Computed values

amorphous phase of In-Ga-Zn-O with 1:3:6 cation stoichiometry, O atom (bonded to 1 Ga and 3 Zn; 1.53 Å from the defect) at interstitial H (charge +1; as a hydroxyl; nearest metals Ga at 2.2 Å, Zn at 2.3 Å, Zn at 2.3 Å, Zn at 2.7 Å and Zn at 2.8 Å) by r²SCAN (remark: such values missed their lab check; a learned potential made the glass; includes a lasting rearrangement of the glass) → ¹⁷O QCC (C_Q) 3.31 MHz, quadrupolar asymmetry parameter η$_{Q}$ 0.57
amorphous phase of In-Ga-Zn-O with 2:1:3 cation stoichiometry, O atom (bonded to 1 In and 3 Zn; 3.82 Å from the defect) at interstitial H (charge +1; as a hydroxyl; nearest metals Zn at 2.2 Å, Zn at 2.4 Å, Zn at 2.4 Å, Zn at 2.5 Å and Zn at 3.2 Å) by HSE06 on r2SCAN geometries (remark: such values missed their lab check; a learned potential made the glass; includes a lasting rearrangement of the glass) → ¹⁷O QCC (C_Q) 2.01 MHz
amorphous In-Zn oxide (In:Zn = 1:2), O atom (bonded to 1 In and 4 Zn at 1.94 to 2.26 Å), defect-free, quenched sample 5 by LAK on r2SCAN geometries (remark: such values missed their lab check; a learned potential made the glass) → ¹⁷O QCC (C_Q) -1.26 MHz
amorphous Ga2O3, O atom (bonded to 3 Ga; 2.84 Å from the defect) at an O vacancy with one H 2.4 Å away (charge -1; as H on metal; the missing O was bonded to 4 Ga; the metals nearest to the vacant site are Ga at 1.2 Å, Ga at 1.5 Å, Ga at 3.2 Å, Ga at 3.4 Å and Ga at 3.4 Å) by HSE06 on r2SCAN geometries (remark: such values missed their lab check; a learned potential made the glass; metals trap two of the electrons) → ¹⁷O QCC (C_Q) 5.79 MHz
amorphous phase of In-Ga-Zn-O with 1:1:2 cation stoichiometry, O atom (bonded to 3 In and 1 Zn; 2.78 Å from the defect) at an O vacancy (charge +2; the missing O was bonded to 2 In and 2 Zn; nearest metals Zn at 2.3 Å, In at 2.3 Å, In at 2.3 Å, Zn at 2.8 Å and Zn at 3.2 Å) by HSE06 on r2SCAN geometries (remark: such values missed their lab check; a learned potential made the glass) → ¹⁷O QCC (C_Q) 0.70 MHz
amorphous InGaO_x (In/Ga = 1/2), O atom (bonded to 3 Ga; 3.17 Å from the defect) at an O vacancy (charge 0; the missing O was bonded to 3 Ga; nearest metals Ga at 1.5 Å, Ga at 1.6 Å, Ga at 2.6 Å, In at 3.1 Å and Ga at 3.4 Å) by r²SCAN (remark: such values missed their lab check; a learned potential made the glass) → ¹⁷O QCC (C_Q) 3.68 MHz, quadrupolar asymmetry parameter η$_{Q}$ 0.46
amorphous InZnO_x (In/Zn = 5/1), O atom (bonded to 4 In at 2.05 to 2.20 Å), defect-free, quenched sample 5 by LAK on r2SCAN geometries (remark: such values missed their lab check; a learned potential made the glass) → ¹⁷O QCC (C_Q) 2.71 MHz
amorphous GaZnO_x (Ga/Zn = 1/5), O atom (bonded to 3 Zn; 2.77 Å from the defect) at interstitial H (charge +1; as a hydroxyl; nearest metals Ga at 2.5 Å, Zn at 2.6 Å, Zn at 2.9 Å, Zn at 2.9 Å and Zn at 3.0 Å) by r²SCAN (remark: such values missed their lab check; a learned potential made the glass) → ¹⁷O QCC (C_Q) 4.66 MHz, quadrupolar asymmetry parameter η$_{Q}$ 0.55
amorphous phase of In-Ga-Zn-O with 1:3:2 cation stoichiometry, O atom (bonded to 1 Ga and 2 Zn; to 2 Ga and 1 Zn without the defect; 2.74 Å from the defect) at an O vacancy holding one H (charge +1; as H on metal; the missing O was bonded to 1 Ga and 3 Zn; nearest metals Zn at 1.9 Å, Zn at 1.9 Å, Ga at 2.4 Å, Zn at 3.0 Å and Ga at 3.4 Å) by LAK on r2SCAN geometries (remark: such values missed their lab check; a learned potential made the glass) → ¹⁷O QCC (C_Q) 4.14 MHz
amorphous In-Zn oxide (In:Zn = 2:1), O atom (bonded to 3 In and 1 Zn; 2.54 Å from the defect) at interstitial H (charge -1; as H on metal; nearest metals Zn at 2.0 Å, In at 2.0 Å, Zn at 2.0 Å, Zn at 2.3 Å and Zn at 3.1 Å) by r²SCAN (remark: such values missed their lab check; a learned potential made the glass; it may ionize in a larger cell; usually not the lowest form at this charge) → ¹⁷O QCC (C_Q) -2.77 MHz, quadrupolar asymmetry parameter η$_{Q}$ 0.71
amorphous GaZnO_x (Ga/Zn = 1/1), O atom (bonded to 1 Ga and 2 Zn; to 2 Ga and 2 Zn without the defect; 1.96 Å from the defect) at an O vacancy (charge +2; the missing O was bonded to 4 Zn; nearest metals Zn at 1.8 Å, Zn at 2.1 Å, Zn at 2.4 Å, Zn at 2.5 Å and Ga at 3.0 Å) by LAK on r2SCAN geometries (remark: such values missed their lab check; a learned potential made the glass) → ¹⁷O QCC (C_Q) 4.26 MHz
amorphous phase of In-Ga-Zn-O with 2:3:1 cation stoichiometry, O atom (neighbours Ga at 1.79 Å (which has 4 O), In at 2.11 Å (5 O), In at 2.14 Å (6 O); 3.22 Å from the defect) at an O vacancy with one H 2.5 Å away (charge -1; as H on metal; the missing O was bonded to 2 Ga and 1 Zn; the metals nearest to the vacant site are Ga at 1.4 Å, Zn at 1.6 Å, Ga at 2.9 Å, Ga at 3.4 Å and Zn at 3.4 Å) by r²SCAN (remark: such values missed their lab check; a learned potential made the glass; metals trap two of the electrons, and in HSE06 such forms are almost never as stable as charge +1) → ¹⁷O QCC (C_Q) 4.77 MHz, quadrupolar asymmetry parameter η$_{Q}$ 0.78
amorphous In-Ga oxide (In:Ga = 1:5), O atom (bonded to 1 In and 2 Ga; 3.95 Å from the defect) at interstitial H (charge +1; as a hydroxyl; nearest metals Ga at 2.3 Å, Ga at 2.5 Å, Ga at 2.6 Å, Ga at 3.0 Å and Ga at 3.2 Å) by r²SCAN (remark: such values missed their lab check; a learned potential made the glass) → ¹⁷O QCC (C_Q) 4.62 MHz, quadrupolar asymmetry parameter η$_{Q}$ 0.28
amorphous GaZnO_x (Ga/Zn = 1/2), O atom (bonded to 1 Ga and 3 Zn; 3.70 Å from the defect) at interstitial H (charge -1; as a hydroxyl; nearest metals Ga at 2.5 Å, Zn at 2.6 Å, Zn at 2.7 Å, Zn at 2.8 Å and Ga at 2.8 Å) by HSE06 on r2SCAN geometries (remark: such values missed their lab check; a learned potential made the glass; metals trap two of the electrons, and in HSE06 such forms are almost never as stable as charge +1) → ¹⁷O QCC (C_Q) -2.83 MHz
amorphous phase of In-Ga-Zn-O with 5:1:3 cation stoichiometry, O atom (bonded to 3 In and 1 Zn; 3.97 Å from the defect) at interstitial H (charge -1; as a hydroxyl; nearest metals Zn at 2.6 Å, Zn at 2.6 Å, In at 2.6 Å, In at 2.6 Å and Ga at 2.7 Å) by r²SCAN (remark: such values missed their lab check; a learned potential made the glass; metals trap two of the electrons, and in HSE06 such forms are almost never as stable as charge +1; includes a lasting rearrangement of the glass) → ¹⁷O QCC (C_Q) 2.37 MHz, quadrupolar asymmetry parameter η$_{Q}$ 0.54
amorphous phase of In-Ga-Zn-O with 3:1:1 cation stoichiometry, O atom (bonded to 4 In; 2.64 Å from the defect) at an O vacancy holding one H (charge +1; as H on metal; the missing O was bonded to 4 In; nearest metals In at 2.1 Å, In at 2.3 Å, In at 2.3 Å, In at 2.5 Å and In at 3.1 Å) by r²SCAN (remark: such values missed their lab check; a learned potential made the glass) → ¹⁷O QCC (C_Q) 2.71 MHz, quadrupolar asymmetry parameter η$_{Q}$ 0.74
amorphous In-Ga-Zn oxide (In:Ga:Zn = 3:2:1), O atom (bonded to 1 Ga and 2 Zn; to 1 In, 1 Ga and 2 Zn without the defect; 2.71 Å from the defect) at interstitial H (charge -1; as H on metal; nearest metals In at 1.8 Å, Zn at 2.1 Å, Ga at 2.7 Å, Zn at 3.1 Å and Ga at 3.5 Å) by LAK on r2SCAN geometries (remark: such values missed their lab check; a learned potential made the glass; usually not the lowest form at this charge) → ¹⁷O QCC (C_Q) 4.51 MHz
amorphous GaZnO_x (Ga/Zn = 2/1), O atom (bonded to 2 Ga and 1 Zn; 2.92 Å from the defect) at an O vacancy holding two H (charge 0; as two H on metals; the missing O was bonded to 2 Ga and 2 Zn; nearest metals Ga at 2.2 Å, Ga at 2.4 Å, Zn at 2.5 Å, Zn at 2.6 Å and Ga at 3.6 Å) by HSE06 on r2SCAN geometries (remark: such values missed their lab check; a learned potential made the glass) → ¹⁷O QCC (C_Q) 3.51 MHz
amorphous InZnO_x (In/Zn = 1/1), O atom (bonded to 1 In and 3 Zn at 1.93 to 2.15 Å), defect-free, quenched sample 6 by r2SCAN with semicore states (remark: such values missed their lab check; a learned potential made the glass) → ¹⁷O QCC (C_Q) 1.61 MHz
amorphous phase of In-Ga-Zn-O with 1:4:1 cation stoichiometry, O atom (bonded to 1 In and 2 Ga; 2.49 Å from the defect) at interstitial H (charge +1; as a hydroxyl; nearest metals Ga at 2.3 Å, Zn at 2.3 Å, Ga at 2.4 Å, Ga at 2.5 Å and In at 2.8 Å) by LAK on r2SCAN geometries (remark: such values missed their lab check; a learned potential made the glass) → ¹⁷O QCC (C_Q) 4.87 MHz
non-crystalline In$_{2}$O$_{3}$, O atom (bonded to 4 In; 3.55 Å from the defect) at an O vacancy holding two H (charge +2; as one H on metal and a hydroxyl; the missing O was bonded to 4 In; nearest metals In at 2.1 Å, In at 2.1 Å, In at 2.4 Å, In at 2.6 Å and In at 3.5 Å) by LAK on r2SCAN geometries (remark: such values missed their lab check; a learned potential made the glass) → ¹⁷O QCC (C_Q) 1.71 MHz
amorphous phase of In-Ga-Zn-O with 2:1:2 cation stoichiometry, O atom (bonded to 2 In, 1 Ga and 1 Zn; 3.50 Å from the defect) at an O vacancy holding one H (charge -1; as H on metal; the missing O was bonded to 3 In and 1 Ga; nearest metals Ga at 1.8 Å, In at 2.2 Å, In at 2.4 Å, In at 2.5 Å and Ga at 3.4 Å) by r²SCAN (remark: such values missed their lab check; a learned potential made the glass; it may ionize in a larger cell; metals trap two of the electrons, and in HSE06 such forms are almost never as stable as charge +1) → ¹⁷O QCC (C_Q) 1.69 MHz, quadrupolar asymmetry parameter η$_{Q}$ 0.36
amorphous InGaO_x (In/Ga = 1/1), O atom (bonded to 1 In and 2 Ga; 2.53 Å from the defect) at an O vacancy holding one H (charge +1; as H on metal; the missing O was bonded to 1 In and 2 Ga; nearest metals Ga at 1.9 Å, In at 2.2 Å, Ga at 2.4 Å, Ga at 2.9 Å and Ga at 3.5 Å) by r²SCAN (remark: such values missed their lab check; a learned potential made the glass) → ¹⁷O QCC (C_Q) 6.31 MHz, quadrupolar asymmetry parameter η$_{Q}$ 0.61
amorphous InGaO_x (In/Ga = 2/1), O atom (bonded to 3 In and 1 Ga; 4.00 Å from the defect) at an O vacancy holding one H (charge -1; as H on metal; the missing O was bonded to 4 In; nearest metals In at 2.1 Å, In at 2.2 Å, In at 2.3 Å, In at 2.4 Å and Ga at 2.7 Å) by LAK on r2SCAN geometries (remark: such values missed their lab check; a learned potential made the glass; it may ionize in a larger cell; metals trap two of the electrons, and in HSE06 such forms are almost never as stable as charge +1) → ¹⁷O QCC (C_Q) -2.36 MHz